Simulation summary

Formula, Symmetry, Case, Theory, Remark, Result
ScMg2Sb, P4/mmm, -, r²SCAN, -, in-plane ρλ product 11.17 10⁻¹⁶ Ω m²; ρλ along the c-axis 13.49 10⁻¹⁶ Ω m²
RbLiZnF6, P312, -1.5% uniaxial strain along [0001], BEEF-vdW, -, E_strained − E_unstrained 0.450 meV atom⁻¹; applied uniaxial stress (σ > 0 for tension) -0.308 GPa
orthorhombic ordered In0.5Al0.5N, No. 31, "ε_[010] = -1.6%, uniaxial", r²SCAN, -, cell length a 3.314 Å; unit-cell parameter b 5.767 Å; c 5.305 Å; density 5.562 g/cm3; nearest-neighbor distance averaged over all atoms 1.938 Å; shortest N nearest-neighbour distance 1.853 Å
rhombohedral ZrSn2S6, No. 148, -, r2SCAN+D3(BJ), without LO-TO splitting, highest-frequency Γ mode without LO–TO splitting 335 cm⁻¹